formula & symmetry & method & result \\
\hline
monoclinic Zr$_{4}$C$_{3}$ & C2/m & r²SCAN & reflectance (450 nm) 39 %; reflectance (550 nm) 40 %; reflectance (633 nm) 43 %; reflectance (650 nm) 43 % \\
monoclinic K$_{2}$CeMnO$_{4}$ & P2/m & r2SCAN+U & volume 15.5 Å³ per atom \\
orthorhombic LiCa$_{2}$InGe$_{2}$ & Pnma & r²SCAN & energy above hull 0.0 meV/atom; cohesive energy 3.33 eV/atom; density 4.28 g/cm³ \\
tetragonal HfNi$_{2}$Pd & P4/mmm & r²SCAN & formation energy -0.56 eV per atom \\
orthorhombic Nb$_{2}$W & Fmmm & r²SCAN & reflectance (450 nm) 57 %; reflectance (550 nm) 57 %; reflectance (633 nm) 59 %; reflectance (650 nm) 59 % \\
Ca2NiRhN2 & Pmmm & r²SCAN & resistivity times mean free path along worst axis 152 ×10⁻¹⁶ Ω m² \\
orthorhombic SrAu$_{3}$Al$_{2}$ & Cmcm & r²SCAN & field gradient Vzz (Sr) 2.02 ×10²¹ V/m²; field gradient's asymmetry (Sr) 0.44; quadrupole coupling size (Sr) 14.9 MHz; highest NQR line (Sr) 2.44 MHz; field gradient Vzz (Al) -1.08 ×10²¹ V/m²; field gradient's asymmetry (Al) 0.74 \\
Sc5MgPt6 & Immm & r²SCAN & computed band gap with spin-orbit coupling 0.00 eV \\
tetragonal Mg$_{2}$HfRh$_{4}$Ga & P4/mmm & r²SCAN & volume 14.8 Å³ per atom \\
monoclinic AgMgGaSe$_{3}$ & Cm & r2SCAN+rVV10 & elastic constant (C11) 86.9 GPa; elastic constant (C12) 34.4 GPa; elastic constant (C13) 46.3 GPa; elastic constant (C22) 79.9 GPa; elastic constant (C23) 44.8 GPa; elastic constant (C33) 86.2 GPa \\
SrPd & P63/mmc & r²SCAN & states at the Fermi level 0.41 per eV per atom \\
W2Ru3Ir3 & Pm & r²SCAN & reflectance (450 nm) 62 %; reflectance (550 nm) 61 %; reflectance (633 nm) 58 %; reflectance (650 nm) 58 % \\